DD-PBE0 on HSE06 geometries gives interstitial O in wurtzite GaN [P63mc] (charge -1, spin 1/2, about Cs symmetry, nucleus: Ga with 5 N at 1.97 to 2.27 Å, 2.27 Å from the atom with the most spin) (remark: this charge is never the stable one) a ⁶⁹Ga quadrupole coupling constant of 11.3 MHz and a ∫(ρ↑ − ρ↓) dV over the atom's Voronoi cell of 0.007 electrons.